DFT results

Fm-3m NiSi$_{2}$(111)/I4/mcm Ta$_{2}$Ni(211) interface | r2SCAN+rVV10 | ideal work of separation 4.09 J/m^2 | minimum distance across the interface d$_{min}$ 2.12 angstrom | CPD 0.17 eV
P4/nmm BiOF(001) on Fm-3m GeTe(100) | r2SCAN+rVV10 | ideal work of separation 0.38 J/m^2 | minimum distance across the interface d$_{min}$ 2.77 angstrom | interfacial dipole energy -0.02 eV